Within DLPNO-CCSD(T)/CBS//B3LYP-D4 plus ωB97M-V/SMD solvation, the aqueous cleavage of the Si-C bond of Si(OH)3-CH2SiH3 (a cluster model of SiC or SiCO) by water (2 further explicit waters, in pure water, an alternative to the lowest path found, associative path) (remark: this method missed its lab check) is found to have a Gibbs free energy of activation ΔG‡ at 25 °C for the greatest climb from the reactants or any previously reached minimum of 203.7 kJ/mol.

Within r2SCAN+rVV10, an unsupported ultrathin film of rutile-phase TiO₂ (P42/mnm) consisting of 6 cation planes parallel to (100) (2×2 cell, with 3 × (O replaced by 2 F) on each face per 54 Å² cell) (remark: not checked against measurements) is found to have an effective CN in cation plane 1, numbered from the surface inward and averaged over both faces of 4.7, an effective CN in cation plane 2, numbered from the surface inward and averaged over both faces of 5.75 and an effective CN in cation plane 3, numbered from the surface inward and averaged over both faces of 5.9.

Within G₀W₀@r2SCAN + r2SCAN relaxation energies, N on the O site (N_O) in α-Ga₂O₃ (remark: the host's gap may be too narrow; not converged with the cell's size; not checked against measurements) is found to have a (0/-1) defect level above the top of the valence band of 2.38 eV. In the lab, Ga2O3 (β, C2/m) shows a defect level above the valence band of 0.165 eV (film, for N, acceptor).

interstitial O in a stack of monoclinic ZrO2(010) between TiN(001) electrodes with 5.5 more O per nm² (2.5 Å from the electrode's outer plane at interface 1, 9.2×10¹³ per cm²) was studied in LAK (remark: one site in one model; only its sign was checked against measurements), where its change in the barrier to electrons at the gate electrode (positive when the effective work function goes up) equals 0.18 eV.

Sn-doped ZnO (P63mc, 2.78% of Zn sites substituted, 1.2×10²¹ cm⁻³) (periodic array of neutral dopants, at the undoped r2SCAN lattice, no spin-orbit coupling) was studied in LAK on r2SCAN geometries (remark: not checked against measurements), where its doping-induced valence band edge shift (aligned at the host cores) equals -0.011 eV, its fraction of spectral weight preserved at the valence band edge equals 93 % and its tin character of the valence band edge equals 0.1 %.

Within r2SCAN+rVV10, a free-standing (112) film of 8 cation layers cut from tetragonal (P42/nmc) ZrO2 (indexed on a 3.6 × 3.6 × 5.2 Å cell, with 3 × (O replaced by NH) on each face per 37 Å² cell) (remark: not checked against measurements) is found to have a bulk-referenced out-of-plane strain between cation planes 1 and 2 (labeled from the surface, two-face average) of -14.4 %, a bulk-referenced out-of-plane strain between cation planes 2 and 3 (labeled from the surface, two-face average) of 4.7 %, a bulk-referenced out-of-plane strain between cation planes 3 and 4 (labeled from the surface, two-face average) of 0.7 % and a bulk-referenced out-of-plane strain between cation planes 4 and 5 (labeled from the surface, two-face average) of -0.8 %.

Within DFT (r2SCAN), Pca2₁ Hf₀.₅Zr₀.₅O₂ with 6.25% Ce on the cation sites (clamped to the polar phase's (111) plane at -3% biaxial strain, in its own lowest orientation, one quasi-random Hf15Zr15Ce2O64 cell) (remark: not checked against measurements) is found to have a shortest lattice parameter of the pseudocubic cell of 5.043 Å, a bpc (apc ≤ bpc ≤ cpc) of 5.065 Å and a long-axis lattice parameter of the pseudocubic cell of 5.210 Å.

Within rev-vdW-DF2, the reaction Ru(Cp)* → Ru* + (Cp)* on Ru(0001) (remark: this method puts whole depositions too far uphill) is found to have a reaction energy E_rxn, non-interacting separate adsorbates of -0.05 eV.

Within optB88-vdW//rev-vdW-DF2, the reaction Ti(CH2)(CH3)Cp2* → Ti(CH3)Cp2* + CH2* on Si-terminated C54-TiSi2(111) (remark: this method puts whole depositions too far uphill) is found to have a reaction energy E_rxn, non-interacting separate adsorbates of 0.06 eV.

Within HSE06 on r2SCAN+rVV10 geometries, wurtzite ZnO with 33.3% Mg on the cation sublattice ((0001) film at +3% biaxial strain, one quasi-random Zn32Mg16O48 cell, lowest unconstrained path found for polarization reversal in 48 formula units) is found to have a calculated electronic band gap (at the transition state) of 3.4 eV.

the reaction CH₃C* + O* → CH₂C* + OH* on the Pt(111) surface was studied in harmonic transition-state theory on r2SCAN+rVV10//rev-vdW-DF2 (remark: the same calculation in rev-vdW-DF2 missed its lab check on barriers), where its common logarithm of the rate constant of the forward reaction in s⁻¹ per site, at 200 °C and unit coverages equals -2.6, its common logarithm of the rate constant of the forward reaction in s⁻¹ per site, at 300 °C and unit coverages equals 0.1, its common logarithm of the rate constant of the forward reaction in s⁻¹ per site, at 400 °C and unit coverages equals 2.1 and its lg(k_rev/s⁻¹) at 300 °C, site-normalised, unit coverages equals 3.2.

SiH4 adsorbed on bare zinc-blende ZnS(110) (coverage 0.82 per nm², intact) was studied in ωB97M-V//r2SCAN+rVV10 (remark: the same calculation in r2SCAN+rVV10 missed its lab check), where its adsorbate binding energy Eb (more negative = stronger binding) equals -0.40 eV.

Within r2SCAN+rVV10, polar orthorhombic (Pca21) HfO₂ ((111) film at +3% biaxial strain, single domain, axis 1 the long one and 3 along the polarization as counted from fluorite) (remark: not checked against measurements) is found to have a stress-form piezoelectric constant (e33) of -1.79 C/m2, a stress-form piezoelectric constant (e31) of -3.56 C/m2, a stress-form piezoelectric constant (e32) of -2.05 C/m2, a stress-form piezoelectric constant (e15) of -0.62 C/m2 and a stress-form piezoelectric constant (e24) of 0.63 C/m2.

gaseous Fe(acac)2 (name: bis(acetylacetonato)iron) was studied in ωB97M-V//ωB97X-D3(BJ), where its ground-state spin multiplicity (2S + 1) equals 5.

Within transition-state theory on ωB97M-V//PBE0-D3(BJ) with Lindemann falloff, the gas-phase reaction Al(C2H5)Br2 → AlHBr2 + C2H4 (remark: this method missed its lab check on main-group rates) is found to have a log10 of the rate coefficient in s⁻¹ at 300 °C with N₂ as bath gas at 100 Pa of -1.6.

The reaction O-H* + Mo(NMe2)4 → O-Mo(NMe2)3* + HNMe2 (Mo(NMe2)4 = tetrakis(dimethylamido)molybdenum) at a full inhibitor layer of (dimethylamino)trimethylsilane (bound by SiMe3(NMe2) + H* → SiC3H9* + C2H7N; 2.7 per nm²) on amorphous Al₂O₃ film surface with an areal OH density of 7.2/nm² (1.11 nm² cell, gas at 10 Pa) was studied in transition-state theory on r2SCAN+rVV10 (remark: not checked against measurements; one patch of a glass that a learned potential made; the slab has a lower form; with estimated vibrations), where its log10 of the site-normalized net reaction rate in s⁻¹ at 150 °C, with competing channels neglected equals -25.0, its log10 of the site-normalized net reaction rate in s⁻¹ at 250 °C, with competing channels neglected equals -21.3 and its log10 of the site-normalized net reaction rate in s⁻¹ at 350 °C, with competing channels neglected equals -18.7.